Bi₂Sc₂Hf₃S₁₂ (space group R3) | r²SCAN+rVV10 | D_calc: 5.47 g/cm^3 | cohesive energy: 5.20 eV per atom
D03 triiron silicide | DFT-r2SCAN | calculated energy gap: 0.00 eV [measured: band gap = 0 eV (metallic, no gap)]